| Crystal | Space group | Functional | Remark | Energy relative to the Pmm2 ordering [meV atom⁻¹] |
|---|---|---|---|---|
| NbW3S8 | P6_3/mmc | DFT (LDA) | doubtful: it includes the strain energy of another functional's geometry | -5.324 |